{"compound": "cyclo[C(CHCH)CCHCHCHCH]_ads → cyclo[C(CHCH)CCCHCHCH]_ads + H_ads at the molybdenum (321) surface", "method": "rev-vdW-DF2", "transition-state C–H bond length for the bond being broken [Å]": 1.44, "magnitude of the imaginary vibrational wavenumber at the saddle point, slab kept rigid [cm⁻¹]": 822, "net atomic Bader charges summed over the adsorbate in the transition state [e]": -2.39, "ZPE(TS) − ZPE(reactant state) [eV]": -0.11}
{"compound": "reaction Ru(chd)(CO)3* → Ru(cyclo[CH2CHCHCHCHCH])(CO)3* + H* on Ru(0001) precovered with 3.8 NH per nm²", "system": "1.59 nm² cell, chd: 1,3-cyclohexadiene", "method": "rev-vdW-DF2", "transition-state C–H bond length for the bond being broken [Å]": 1.41, "magnitude of the imaginary vibrational wavenumber at the saddle point, slab kept rigid [cm⁻¹]": 720, "net atomic Bader charges summed over the adsorbate in the transition state [e]": -1.23, "ZPE(TS) − ZPE(reactant state) [eV]": -0.20}
{"compound": "reaction Rh(hfac)(CO)2* → Rh(CF3C(O)CC(CF3)O)(CO)2* + H* on Rh(211)", "system": "hfac: hexafluoroacetylacetonate", "method": "rev-vdW-DF2", "transition-state C–H bond length for the bond being broken [Å]": 1.71, "magnitude of the imaginary vibrational wavenumber at the saddle point, slab kept rigid [cm⁻¹]": 825, "net atomic Bader charges summed over the adsorbate in the transition state [e]": -0.84, "ZPE(TS) − ZPE(reactant state) [eV]": -0.17}